Computed values

Formula & Symmetry & Case & Theory & Remark & Computed minimum direct energy gap [eV] & observed \\
\hline
In1 S2 Se2 Ta1 & Pm & two-dimensional (2D) nanosheet, layer count 1 & HSE06@PBE & - & 1.100 & - \\
antifluorite Li2Se & Fm-3m & - & DFT-LDA & - & 3.520 & - \\
SnGeO4 & Cmmm & (010) surface, 9.8 Å film & HSE06@PBE & - & 2.509 & - \\
OsSbSe & P21/c & - & DFT (PBE) & - & 1.287 & - \\
Nb1 O5 V1 (0 1 0) & Cm & film thickness 7.4 Å & PBE0+D3(BJ)-ATM & - & 4.297 & - \\
rock-salt silver monochloride (0 0 1) & - & film thickness 11.2 Å & PBE0@PBE & - & 4.571 & bulk AgCl (Fm-3m): smallest direct gap = 5.15 eV (single crystal, direct transition at zone centre) \\
Cl1 In2 N1 & Pmn2$_1$ & two-dimensional (2D) nanosheet, layer count 1 & HSE06@PBE & - & 1.819 & - \\
La3 Lu1 O6 (0 1 0) & Cm & film thickness 5.8 Å & HSE06 hybrid DFT & doubtful: the cell's symmetry or starting geometry may have kept it from a lower structure & 3.570 & - \\
Hf3 S1 Se5 & R3 & - & HSE06@PBE & - & 2.110 & - \\
CsNa2BO3 & Pmmn & (100) surface, 11.7 Å film & PBE+D3(BJ) & - & 2.273 & - \\
LiGaSe$_2$ (lithium gallium diselenide) & - & thin (11$\bar{2}$0)-oriented layer, ≈8-Å-thick layer, indices in the ordered crystal's lattice basis & HSE06 hybrid DFT & - & 2.282 & - \\
YScInN3 & C2/m & (100) surface, 14.7 Å film & DFT (PBEsol) & - & 0.533 & - \\